rev-vdW-DF2//r2SCAN+rVV10 run on LaF₃ (0001) surface, ligand transfer F* + TiBr4 → Br* + TiFBr3, which hands Br to a top La atom (originally bonded to 9 F), surface unit cell of 1.33 nm² (remark: not checked against measurements; other bonds change too) finished: E_rxn, isolated reactants to isolated products = -0.27 eV, reaction energy before product desorption, relative to the separated reactants = -1.26 eV, product desorption energy = 0.99 eV
r2SCAN+rVV10 run on hydrogenated amorphous silicon-carbon alloy (a-SiC:H) with 42 at.% H (model composition Si₄₀C₄₄H₆₀), reaction Si-Si + HBr → Si-Br + H-Si of one molecule with one Si-Si bond, single representative site, bond length 2.31 Å, nearest neighbors 1 H, 2 C and 1 Si for the attacked Si and 2 C and 2 Si for the leaving Si, whose other bonds lie at 103°, 113° and 114° to the breaking bond (remark: this method missed its lab check on reaction energies; the glass is a bond-switching model) finished: product-state energy with the free molecule plus empty glass as the zero of energy (negative = more stable) = 0.82 eV
r2SCAN+rVV10//rev-vdW-DF2 run on the reaction CH3OH* → CH3O* + H* on Rh(111) precovered with 11.9 O per nm², 1.01 nm² cell (remark: not checked against measurements; the slab's lower magnetic state isn't used) finished: reaction energy relative to isolated adsorbed species, without coadsorbate interactions = 1.12 eV
r2SCAN+rVV10//rev-vdW-DF2 run on the reaction Ru(cyclo[CH2CHCHCHCHCH])(PhEt)* → Ru(PhEt)* + cyclo[CH2CHCHCHCHCH]* on Ru(10-11), PhEt: ethylbenzene (remark: this method puts whole depositions too far uphill; an adsorbate's ring lies on the surface, and has nearly left its metal) finished: reaction energy relative to isolated adsorbed species, without coadsorbate interactions = -0.13 eV